{"compound": "SiH2SiH2 adsorbed on Si-terminated MnP-type RhSi(011) (axes b < a < c)", "method": "optB88-vdW//rev-vdW-DF2", "remark": "the same calculation in rev-vdW-DF2 missed its lab check; some starts fell apart, so it may be short-lived", "reaction energy of formation from gaseous SiH4 and gaseous H2 [eV]": -1.37}
{"compound": "cyclo[CCCH(O)CHCH](ads) → CCHCHCH(C)O(ads) on Ir(211)", "method": "optB88-vdW//rev-vdW-DF2", "remark": "not checked against measurements", "reaction energy for separately adsorbed reactants and products [eV]": -0.58}
{"compound": "W adatom on Ag(111)", "method": "r2SCAN+rVV10", "remark": "this method missed its lab check on barriers", "adatom migration barrier for hopping in the most favorable direction [eV]": 0.037}
{"compound": "otherwise adsorbate-free GaN(10-10) surface", "system": "reaction CH3* + H* → CH4(g) (recombinative desorption) at two bonded surface atoms (Al-CH3 and N-H), 1.32 nm² cell", "method": "r2SCAN+rVV10", "zero-point energy correction to the activation energy [eV]": -0.12, "ZPE contribution to the reaction energy, taken to the separated products [eV]": -0.06}
{"compound": "amorphous InGaZnO_x (In/Ga/Zn molar ratio 1/3/6)", "system": "In atom (bonded to 6 O at 2.12 to 2.36 Å), defect-free, quenched sample 3", "method": "r2SCAN with semicore states", "remark": "such values missed their lab check, which had only other elements; a learned potential made the glass", "indium-115 quadrupolar coupling C_Q [MHz]": -195}
{"compound": "β-Si3N4", "space_group": "P63/m", "system": "As on N's site, on the N site with 3 Si neighbours at a mean 1.74 Å, net spin 0 μB at charge 0 and 1 μB at charge -1", "method": "HSE06", "remark": "one charge is never the lowest (negative U)", "ΔQ (0/-1) [amu^½ Å]": 2.66, "maximum displacement of any atom between the q = 0 and q = -1 geometries [Å]": 0.27}
{"compound": "a-Al2O3 with a surface OH coverage of 7.2 per nm²", "system": "reaction O-H* + BCl3 → O-BCl2* + HCl, 1.11 nm² cell", "method": "HSE06-D3(BJ)//r2SCAN+rVV10", "remark": "not checked against measurements; one patch of a glass that a learned potential made; other bonds change too; the slab has a lower form", "reaction energy with the products still adsorbed, referenced to the separated reactants [eV]": -1.75, "overall reaction energy, separated reactants to separated products [eV]": -1.20, "byproduct desorption energy, E_des [eV]": 0.54}
{"compound": "the gas-phase dissociation Ta(NtBu)(NEtMe)⁺ (rearranged) → Ta(NtBu)⁺ + NEtMe", "method": "ωB97M-V//ωB97X-D3(BJ)", "remark": "not checked against measurements; a ground state's spin is unsure; spin-contaminated", "dissociation energy (T = 0 K) [eV]": 4.68}
{"compound": "HfZrO4", "space_group": "Pc", "system": "vacancy of O, polar orthorhombic phase, Hf and Zr in alternate (001) planes, charge 0, on the O site with 2 Hf at 2.12 to 2.24 Å and 2 Zr at 2.15 to 2.26 Å, atom: Hf with 6 O at 2.05 to 2.22 Å, 2.1 Å from the defect", "method": "PBEsol ΔSCF on r2SCAN geometries", "remark": "such values missed their lab check, which had only other elements; the frozen core may make Hf's shifts 10 to 20% too large", "Hf 4f core-level binding energy shift from the defect-free crystal [eV]": -0.39}
{"compound": "a-InGaZnO4", "system": "Ga atom (bonded to 4 O at 1.81 to 1.91 Å), defect-free, quenched sample 4", "method": "HSE06 on r2SCAN geometries", "remark": "such values missed their lab check; a learned potential made the glass", "⁷¹Ga C_Q [MHz]": -13.3}
{"compound": "zinc-blende SiGe", "system": "Si vacancy defect, an ordered alloy, charge +1, spin 1/2, about C3v symmetry, nucleus: Ge with 4 Si at 2.40 to 2.41 Å, 4.0 Å from the atom with the most spin, mean of 3 alike", "method": "r2SCAN on HSE06 geometries", "remark": "sensitive to the k-mesh; the isotropic part lacks core polarization", "isotropic hyperfine coupling A_iso of the ⁷³Ge nucleus [MHz]": -10.2, "b(⁷³Ge) (hyperfine tensor with A∥ = a + 2b) [MHz]": -2.24}
{"compound": "a-HfO2 with a surface OH coverage of 6.7 per nm²", "system": "reaction O-H* + Hf(NMe2)4 → O-Hf(NMe2)3* + HNMe2 (Hf(NMe2)4 = tetrakis(dimethylamido)hafnium) at a full inhibitor layer of benzenethiol (bound by PhSH + OH* → C6H5S* + H2O; 4.2 per nm²), 1.19 nm² cell, gas at 10 Pa", "method": "transition-state theory on rev-vdW-DF2//r2SCAN+rVV10", "remark": "not checked against measurements; a surface atom is drawn up, over an unknown barrier; from a constrained structure, not a true saddle; one patch of a glass that a learned potential made; other bonds change too; with estimated vibrations", "log10 of the site-normalized net reaction rate in s⁻¹ at 150 °C, with competing channels neglected": -35.7, "log10 of the site-normalized net reaction rate in s⁻¹ at 250 °C, with competing channels neglected": -29.9, "log10 of the site-normalized net reaction rate in s⁻¹ at 350 °C, with competing channels neglected": -26.0}